First-principles data

When a substitutional Fe impurity at the Mg site (FeMg) in periclase (MgO) (charge +2, spin 2, about D4h symmetry, nucleus: Mg with 6 O at 2.06 to 2.16 Å, 4.25 Å from the atom with the most spin, mean of 2 alike) is calculated with hybrid DFT (HSE06) (remark: the isotropic part lacks core polarization), the principal ²⁵Mg hyperfine value (smallest in size) is -0.26 MHz, the principal ²⁵Mg hyperfine value (middle in size) is -0.26 MHz and the principal ²⁵Mg hyperfine value (largest in size) is -0.65 MHz.

When the Mg–Ti complex (MgAl–TiAl) in wurtzite AlN (space group P6₃mc) (charge +1, spin 1/2, about Cs symmetry, nucleus: Mg with 4 N at 1.98 to 2.21 Å, part of the defect, 2.21 Å from the atom with the most spin) is calculated with hybrid DFT (HSE06) (remark: the isotropic part lacks core polarization), the principal ²⁵Mg hyperfine value (smallest in size) is 4.35 MHz, the principal ²⁵Mg hyperfine value (middle in size) is 10.6 MHz and the principal ²⁵Mg hyperfine value (largest in size) is 10.6 MHz.